{"formula": "rutile TiO2", "sg": "P42/mnm", "case": "N substituting for O, 1 in 16", "xc": "GGA-PBEsol", "substitutional energy [eV]": 4.97}
{"formula": "ordered Sn0.5Si0.5C", "sg": "#122", "case": "lead on the tin site (Pb_Sn), 1 in 8", "xc": "PET-MAD-S 1.6 (machine-learned potential)", "substitutional energy [eV]": 1.68}